Calculations on BaHg2 in P6/mmm, hexagonal with r2SCAN meta-GGA yield a mean Ba Bader volume of 29.0 Å³ and a mean Hg Bader volume of 33.9 Å³.